Formula & Space group & System & Method & Remark & Result \\
\hline
SiC & F$\bar{4}$3m, No. 216 & primary knock-on carbon atom, E$_{PKA}$ = 20.6 eV, single run, coordination 4 Si, 184-atom box, 0 K, recoil angle ≈3° to [111] and 68° to a PKA-to-neighbor bond vector, impact parameter b = 1.6 Å for Si 3.2 Å ahead & r2SCAN meta-GGA & not checked against measurements & stored defect energy after relaxation 6.45 eV \\
pristine W(110) & - & reaction Hhfac → C5HF6O2* + H* (by C-H scission; Hhfac = hexafluoroacetylacetone (enol)), lateral cell area: 1.13 nm² & optB88-vdW//r2SCAN+rVV10 & not checked against measurements & ΔE, separated reactants → adsorbed products -3.45 eV \\
isolated neutral H–La atom pair & - & unrestricted formalism, lowest electronic state obtained & scalar-relativistic r2SCAN & - & expectation value of the total spin-squared operator S² at r = 1.2 Å 0.00; expectation value of the total spin-squared operator S² at r = 1.3 Å 0.00; expectation value of the total spin-squared operator S² at r = 1.4 Å 2.00; expectation value of the total spin-squared operator S² at r = 1.5 Å 2.00; expectation value of the total spin-squared operator S² at r = 1.6 Å 2.00 \\
orthorhombic Pca2_1 ZrO$_{2}$:La (6.25% of cation sites) with compensating vacancies on 1.56% and additional uncompensated vacancies on 3.12% of the O sites & - & cell and ions relaxed to zero stress, single Zr$_{30}$La$_{2}$O$_{61}$ SQS cell, single-domain state, 1 along the long axis, 3 along P measured from the fluorite phase & r2SCAN meta-GGA & not checked against measurements; the gap is narrow, which makes responses unsure & elastic constant C$_{11}$ 319 GPa; elastic constant C$_{22}$ 347 GPa; elastic constant C$_{33}$ 337 GPa; elastic constant C$_{23}$ 117 GPa; elastic constant C$_{13}$ 100 GPa; elastic constant C$_{12}$ 127 GPa \\
hydroxyl-terminated α-Al$_{2}$O$_{3}$(0001), 15.3 bridging OH per nm² & - & reaction O-H* + InMe3 → O-InMe2* + CH4 (first ligand exchange), 1.37 nm² slab cell & RPBE//r2SCAN+rVV10 & not checked against measurements & E$_{ads}$ before reaction (negative = bound) 0.03 eV; energy of the separated products relative to the separated reactants -0.64 eV; E(separated products, best site found) − E(separated reactants) -0.70 eV; pre-desorption reaction energy, from separated reactants to adsorbed products -0.49 eV; desorption energy of the gaseous product -0.15 eV \\
gas-phase ligand exchange Ni(CH2CHCH2)Cp + AlI3 → NiCpI + Al(CH2CHCH2)I2 & - & - & ωB97X-D3(BJ) & - & new Ni–I bond length in the first product 2.40 angstrom; Mayer bond order of the new Ni-I bond in the first product 1.12; Ni Hirshfeld charge (first product) 0.20 e; r_Al–C (new bond in product 2) 1.95 angstrom; BO_Mayer(Al–C) of the new bond in product 2 1.57; net charge on Al in the second product from Hirshfeld population analysis 0.38 e \\
polar orthorhombic (Pca21) HfO$_{2}$ with Sr on 6.25% of the cation sites and compensating vacancies on 3.12% of the O sites & - & cell and ions relaxed to zero stress, single Hf$_{30}$Sr$_{2}$O$_{62}$ SQS cell & HSE06 on r2SCAN+rVV10 geometries & not checked against measurements & calculated E$_{gap}$ (counting any defect levels) 5.2 eV \\
monoclinic HfO$_{2}$ & P2$_{1}$/c, No. 14 & $\mathrm{V_{Hf}}$, charge +1, spin 1/2, about C1 symmetry, nucleus: O with 3 Hf at 2.04 to 2.10 Å, 2.82 Å from the atom with the most spin & DD-PBE0 on HSE06 geometries & a lower, rearranged state exists; the state is in doubt; the sign means little, as η is near 1 & ¹⁷O NQCC 0.94 MHz \\
vacuum-separated Hf$_{0.5}$Zr$_{0.5}$O$_{2}$ (001) slab containing 2 cation planes and constructed from the non-centrosymmetric orthorhombic structure (space group Pca2_1) & - & adsorbate-free, polar axis c, Hf and Zr ordered in alternate layers, +/− faces defined by the as-cleaved polarization & PBEsol on r2SCAN+rVV10 geometries & not checked against measurements; the film left that phase as it relaxed, and what it became depends on the search & surface excess energy per unit area relative to the parent crystal, averaged over both sides 1.321 J/m²; excess energy over the monoclinic bulk crystal (space group P21/c) 1146.3 meV per cation; E$_{vac}$ at the face with positive polarisation charge referenced to E$_{vac}$ at the face with negative polarisation charge 0.00 eV \\
gaseous Ir(CO)(N2)⁻ & - & singlet, anion of: carbonyl(dinitrogen)iridium & ωB97X-D3(BJ) & - & Ir–C interatomic distance 1.809 angstrom; r(Ir-N) (center to ligand) 1.906 angstrom; angle between the Ir–C and Ir–N bonds 146 ° \\
iridium in place of aluminum at an asymmetric 52.2° Σ75 (3 $\bar{4}$ 0)/(2 $\bar{1}$1 10) grain boundary in IrAl with the CsCl structure & - & lowest-energy of the configurations sampled, 5.95 antisite atoms nm⁻² & r2SCAN meta-GGA & not checked against measurements & average segregation energy per antisite atom relative to a substitutional site in bulk IrAl (negative if bound) -1.73 eV \\
wurtzite GaN & P6$_{3}$mc, No. 186 & $\mathrm{H_{i}}$, q = -1 & r2SCAN meta-GGA & - & minimum principal value of the onsite force-constant tensor Φ$_{ii}$ of the hydrogen atom 5.6 eV/Å²; on-site force constant of H along the intermediate principal axis 7.5 eV/Å²; on-site IFC of H (stiffest axis) 7.5 eV/Å² \\
TiO$_{2}$/ZrO$_{2}$ superlattice (rutile phase, (101) stacking) & - & 1 and 1 cation planes in turn, stress-free, space group Pc, the ideal rutile cell's axes, single domain at 0 K and fixed strain & r2SCAN+rVV10 with PBEsol's Born charges and ε∞ & this method missed its lab check; the cell is polar, so this may be a frozen ferroelectric's response; undoped rutile TiO2 comes out much too soft & secant permittivity along the layer normal between ±1 MV/cm 61.4; polarization induced by 1 MV/cm (normal to the layers, in the stiffer sense) 5.32 μC/cm²; energy density stored at 1 MV/cm (normal to the layers, in the stiffer sense) 2.63 J/cm³; polarization induced by 1 MV/cm (normal to the layers, in the softer sense) 5.37 μC/cm²; energy density stored at 1 MV/cm (normal to the layers, in the softer sense) 2.67 J/cm³ \\
(111) surface of iridium with 25% of its fcc hollows occupied by oxygen in a 2×2 superstructure & - & surface O atom (bonded to Ir, and to C of the adsorbate; 0.8 Å above the adsorbate-free surface's top heavy atom) beside intact adsorbed hexafluoroacetylacetone (enol), surface coverage 0.98 nm⁻² & r2SCAN on r2SCAN+rVV10 geometries & a bond of the surface opens & initial-state Bader charge of O (no core hole) -1.09 e; final-state partial charge on O from Bader analysis, including the charge of the core hole -0.70 e \\
SiO$_{2}$ on Si(111), model 2 & - & Si dangling bond (backed by three Si, a centre of the Pb family) near the interface, depth in Si = 1.1 Å, relative to interface 2 & r2SCAN meta-GGA & one site in one model; one charge is only metastable; the same calculation in HSE06 failed its lab check & (+1/0) charge transition level above the Si VBM -0.11 eV \\
OH-functionalized amorphous SiO$_{2}$ at 4.1 OH/nm² & - & etch step (*O)2Si(OH)2 + H3PO4(g) → (*O)Si(OH)2(OPO(OH)2) + *OH (H3PO4 breaking the Si-O back bond; once the site has reacted with 1 H2O), initial coordination shell of the reacting Si: 4 O at 1.61, 1.63, 1.63 and 1.63 Å, scissile bond 1.63 Å, supercell area 1.45 nm² & r2SCAN+rVV10 & one patch of a glass that a learned potential made; one site of one small amorphous model; the surface is metastable, as it has a lower form; so low a frequency is only rough & lower bound on the imaginary frequency of the transition state 99 1/cm \\